monoclinic NpHI₆ in C2/m, no. 12
functional: r2SCAN+rVV10 shifted to the HSE06 gap
n(589 nm) at 40° from the a axis: 2.11
589 nm refractive index for polarization 29° off the c-axis: 2.12
refractive index at 589 nm in a direction 30° from the b axis: 2.36